Compound; System; Theory; Remark; Zn 2p3/2 core-level binding energy (CLBE, from the surface's pre-adsorption vacuum level, aligned to one measured peak) [eV]
a-InGaZnO4 (6.9 OH/nm²); "surface Zn atom (bonded to 4 O, and to F of the adsorbate; 1.3 Å below the adsorbate-free surface's top heavy atom) beside reacted F2 (split into F (on Ga and Zn) and F (on Ga)), coverage = 0.86/nm2"; PBEsol ΔSCF on r2SCAN+rVV10 geometries; "its lab check passed, but had no case like this; one small patch, and a learned potential made the glass; the surface is metastable, as it has a lower form; its calibration, in a metal, may not carry over; other products may be lower"; 1026.05
hydroxylated (0001) surface of wurtzite ZnO with 5.6 bridging OH groups per nm²; "surface Zn atom (bonded to 4 O; 1.3 Å below the adsorbate-free surface's top heavy atom; one of 3 alike) beside the adsorbed product of the step OH* + EtSH → SEt* + H2O, coverage = 0.92/nm2"; HSE06 ΔSCF on r2SCAN+rVV10 geometries; "its lab check passed, but had no case like this; the slab has an unscreened polarization field; the slab's own field lowers the top's lines by roughly 0.2 eV against the substrate's; its calibration, in a metal, may not carry over; the product may have lower forms"; 1024.74